{"compound": "MgO", "system": "scandium on the magnesium site paired with lithium on the magnesium site, charge +1, spin 1/2, about Cs symmetry, nucleus: Li with 6 O at 1.95 to 2.32 Å, part of the defect, 2.32 Å from the atom with the most spin", "method": "r²SCAN on HSE06 geometries", "remark": "HSE06, which gave the structure, may spread the hole too far", "isotropic HFCC of ⁷Li [MHz]": -3.44, "anisotropic ⁷Li hyperfine constant b (A∥ = a + 2b) [MHz]": 1.03, "⁷Li quadrupolar coupling constant C_Q [MHz]": -0.06, "net spin within the atom's Voronoi cell [electrons]": -0.001}
{"compound": "beta-Ga2O3", "space_group": "C2/m", "system": "lithium on the gallium site paired with aluminum on the gallium site, charge 0, spin 1, on the Ga site with 4 O at a mean 1.84 Å and the Ga site with 6 O at a mean 2.00 Å, about C1 symmetry, nucleus: Li with 4 O at 1.84 to 1.98 Å, part of the defect, 1.96 Å from the atom with the most spin", "method": "DFT-HSE06", "isotropic HFCC of ⁷Li [MHz]": -3.07, "anisotropic ⁷Li hyperfine constant b (A∥ = a + 2b) [MHz]": -1.16, "⁷Li quadrupolar coupling constant C_Q [MHz]": 0.28, "EFG asymmetry (V_xx − V_yy)/V_zz": 0.56, "net spin within the atom's Voronoi cell [electrons]": -0.008, "l = 0 projected spin population in the atom's PAW sphere [electrons]": -0.001}
{"compound": "wurtzite AlN", "space_group": "P63mc", "system": "Li on Al's site next to S on N's site, charge +2, spin 3/2, about C3v symmetry, nucleus: Li with 4 N at 2.05 to 2.19 Å, 1 S at 2.30 Å and 3 Al at 2.58 Å, part of the defect, 2.05 Å from the atom with the most spin", "method": "DFT-HSE06", "remark": "the ground state is unsure", "isotropic HFCC of ⁷Li [MHz]": 9.04, "anisotropic ⁷Li hyperfine constant b (A∥ = a + 2b) [MHz]": -1.79, "⁷Li quadrupolar coupling constant C_Q [MHz]": 0.03, "net spin within the atom's Voronoi cell [electrons]": 0.100, "l = 0 projected spin population in the atom's PAW sphere [electrons]": 0.003, "net p-electron spin within the atom's projector augmented-wave sphere [electrons]": 0.013}
{"compound": "wurtzite GaN", "space_group": "P63mc", "system": "Li on Ga's site next to Sn on Ga's site, charge 0, spin 1/2, about C1 symmetry, nucleus: Li with 4 N at 1.94 to 2.34 Å, part of the defect, 2.34 Å from the atom with the most spin", "method": "DD-PBE0 on HSE06 geometries", "isotropic HFCC of ⁷Li [MHz]": -5.52, "anisotropic ⁷Li hyperfine constant b (A∥ = a + 2b) [MHz]": 2.86, "⁷Li quadrupolar coupling constant C_Q [MHz]": -0.35, "net spin within the atom's Voronoi cell [electrons]": 0.024}
{"compound": "α-quartz SiO2", "space_group": "P3221", "system": "lithium in an interstitial position paired with magnesium on the silicon site, charge +1, spin 1, about C2 symmetry, nucleus: Li with 4 O at 1.89 to 2.04 Å and 1 Mg at 2.58 Å, part of the defect, 4.06 Å from the atom with the most spin", "method": "PBEsol on HSE06 geometries", "remark": "the ground state is unsure", "isotropic HFCC of ⁷Li [MHz]": -0.55, "anisotropic ⁷Li hyperfine constant b (A∥ = a + 2b) [MHz]": 0.26, "⁷Li quadrupolar coupling constant C_Q [MHz]": -0.14, "net spin within the atom's Voronoi cell [electrons]": 0.001}
{"compound": "ZnO", "system": "sodium on the zinc site paired with lithium on the zinc site, charge -1, spin 1/2, about C1 symmetry, nucleus: Li with 4 O at 1.92 to 2.04 Å, part of the defect, 2.04 Å from the atom with the most spin", "method": "PBEsol on HSE06 geometries", "isotropic HFCC of ⁷Li [MHz]": -1.86, "anisotropic ⁷Li hyperfine constant b (A∥ = a + 2b) [MHz]": 1.12, "⁷Li quadrupolar coupling constant C_Q [MHz]": -0.11, "net spin within the atom's Voronoi cell [electrons]": -0.001}